Simulation summary

corundum (Al2O3), Ge_Al, q = -1, without phonon-carrier scattering, orientational average | HSE06 (partly with r2SCAN force constants) + T-matrix and Boltzmann transport (remark: the same calculation in r2SCAN missed its lab check on dopants that give free carriers; the defect's scattering is probably a little low) | threshold defect concentration (lowering the lattice thermal conductivity at 300 K by 10%): 2.2e+19 cm⁻³ | threshold defect concentration (lowering the lattice thermal conductivity at 300 K by 50%): 4e+20 cm⁻³
zinc-blende InAs, Ge_As, q = -1, without phonon-carrier scattering | HSE06 (partly with r2SCAN force constants) + T-matrix and Boltzmann transport (remark: the same calculation in r2SCAN missed its lab check on dopants that give free carriers; the defect's scattering is probably a little low; the change in the bonds probably reaches beyond the atoms calculated) | threshold defect concentration (lowering the lattice thermal conductivity at 300 K by 10%): 1e+20 cm⁻³
diamond-cubic Ge, Li_i, q = +1, without phonon-carrier scattering | r2SCAN + T-matrix and Boltzmann transport (remark: this method missed its lab check on dopants that give free carriers) | threshold defect concentration (lowering the lattice thermal conductivity at 300 K by 10%): 9.7e+19 cm⁻³
cubic C [Fd-3m, #227], Zr_C, zero net charge | HSE06 (partly with r2SCAN force constants) + T-matrix and Boltzmann transport (remark: the same calculation in r2SCAN missed its lab check; from a small supercell, whose images affect the defect strongly) | threshold defect concentration (lowering the lattice thermal conductivity at 300 K by 10%): 8.6e+17 cm⁻³ | threshold defect concentration (lowering the lattice thermal conductivity at 300 K by 50%): 1.3e+19 cm⁻³